Crystal; Symmetry; System; Method; Remark; Result
carbon (C); Fd-3m; nitrogen on a lattice site next to a lattice vacancy (N_C–v_C), charge 0, spin 1/2, about Cs symmetry, nucleus: C with 4 C at 1.54 to 1.57 Å, 4.4 Å from the atom with the most spin, mean of 2 alike; HSE06; may be spin-contaminated; "isotropic HFCC for ¹³C -25.4 MHz; b(¹³C) (where A∥ = a + 2b) -3.86 MHz; Voronoi atomic spin population ρ -0.031 electrons; spin-up minus spin-down s occupation in the atom's PAW sphere -0.004 electrons; PAW-sphere p spin population of the atom -0.020 electrons"
4H-silicon carbide; P63mc; silver on the silicon site (Ag_Si), 4H polytype, charge -2, spin 1/2, on the hexagonal site of Si, about C1 symmetry, nucleus: C with 3 Si at 1.81 to 1.83 Å and 1 Ag at 2.14 Å, 3.44 Å from the atom with the most spin; PBEsol on HSE06 geometries; -; "isotropic HFCC for ¹³C 18.7 MHz; b(¹³C) (where A∥ = a + 2b) 20.2 MHz; Voronoi atomic spin population ρ 0.210 electrons"